{"formula": "trigonal Cl2FeMnY2", "sg": "#156", "xc": "r2SCAN+rVV10", "Fermi-level density of states [per eV per atom]": 0.24}
{"formula": "hexagonal BrCs3O", "sg": "#194", "xc": "r2SCAN+rVV10", "E(VB) − E(VB−1) [eV]": 0.00}